When a Cu_i center in α-aluminium oxide (charge +2, spin 1/2, about Ci symmetry, nucleus: Al with 6 O at 1.82 to 2.08 Å, 2.84 Å from the atom with the most spin, mean of 2 alike) is calculated with HSE06 (remark: the isotropic part lacks core polarization), the isotropic ²⁷Al hyperfine coupling a is -1.95 MHz and the axial ²⁷Al hyperfine coupling b (A∥ = a + 2b) is 0.69 MHz.
When the H_i-N_i complex in aluminium nitride (charge +1, spin 1/2, about C1 symmetry, nucleus: Al with 4 N at 1.85 to 1.87 Å, 1.85 Å from the atom with the most spin) is calculated with DD-PBE0 on HSE06 geometries (remark: the isotropic part lacks core polarization), the isotropic ²⁷Al hyperfine coupling a is -23.3 MHz and the axial ²⁷Al hyperfine coupling b (A∥ = a + 2b) is 0.55 MHz.